Calculated properties

[rev-vdW-DF2] Si(100)-(2×1) with the dangling bond of each dimer atom saturated by H, band of the antisymmetric C-H stretch of CH3 bonded to Si (6 modes per cell) at the reacting site after the step Si-H* + SiMe3(NMe2) → Si-SiMe3* + HNMe2, in-plane cell area of 1.2 nm² (remark: not checked against measurements; the product may have lower forms): infrared intensity (per cell, field normal to the surface) = 14 km/mol
[r2SCAN+rVV10] wurtzite AlN co-doped with Zn (8.33% of cation sites) and Zr (8.33% of cation sites), (0001) epitaxial film, +3% biaxial strain, alloy modeled by one Al40Zn4Zr4N48 SQS: mean Born effective charge of N (perpendicular to c) = -2.63 e, mean Born effective charge of N (along c) = -2.88 e
[PBE0-D3(BJ)//ωB97X-D3(BJ)] the gas-phase dissociation Mg(tBu)Cl → MgCl + tBu (remark: not checked against measurements): bond dissociation energy at 0 K = 1.83 eV
[r2SCAN] TiSi2 (space group #70), freestanding (001) thin film (t = 1.07 nm), a < b < c setting, 5 atomic layers thick, ordered F adlayer on the top surface at 5.1 atoms/nm², T = 300 K, transport along [100] (remark: not checked against measurements; for the clean film: magnetic here, unlike the bulk, perhaps spuriously; for the clean film: functionals differ widely on its moments): ratio to the clean film's ballistic conductance (along the same crystal direction) = 0.895
[r2SCAN ΔSCF on HSE06 geometries] non-crystalline Al2O3 layer over a non-crystalline InGa3Zn2O8 underlayer, Al atom (bonded to 5 O at 1.75 to 2.07 Å; 2.2 Å from the defect's centre; 2.9 Å into the amorphous Al2O3 from the interface) at an O vacancy (charge +2; 5.2 Å into the amorphous Al2O3 from the interface) in a stack (remark: atoms' shifts narrowly missed their lab check; one small model of the interface; the frozen core made Al's shifts 12% off in test molecules): core-level Al 2p binding-energy shift (relative to the mean line inside the amorphous Al2O3 without the defect) = 1.24 eV
[HSE06-D3//r2SCAN+rVV10] AlMeCl2 adsorbed on a free monolayer of MoS2, coverage 0.72 × 10¹⁴ cm⁻², molecular state (remark: not checked against measurements; counts from the monomer, though the vapour can be largely dimers): adsorption energy (negative if bound) = -0.95 eV
[rev-vdW-DF2] GaCl3 on p(2×2)-O/Ru(0001), 0.25 ML O in hcp hollows, coverage 0.99 × 10¹⁴ cm⁻², molecular state (remark: at best metastable, as a reacted form is lower in r2SCAN+rVV10): shortest bond from adsorbate Cl to surface Ru = 2.47 Å
[r2SCAN+rVV10] MoCl5 adsorbed on AlN(0001), with NH2 on three in four of the top Al atoms and NH3 on the rest, coverage 1.00 per nm², intact (remark: the gap nearly closes, so it's sensitive to the cell and method; the slab has an unscreened polarization field; at best metastable, as a reacted form is lower in r2SCAN+rVV10): shortest nonbonded distance from adsorbate Cl to surface H = 2.61 Å, largest change in Mo-Cl bond length on adsorption = 0.066 Å